According to full matrix elements in PBEsol, on HSE06's bands, SrZn2As2 (space group P-3m1) has a μ_e from full e–ph matrix elements of 330 cm²/(V s).